Formula & Functional & Work of separation [J/m^2] & d_min (film–substrate) [angstrom] & Interface dipole Δ [eV] \\
\hline
Pa-3 RuSe2(100) on C2/m Ga2O3(100) & r2SCAN+rVV10 & 0.460 & 2.82 & -0.437 \\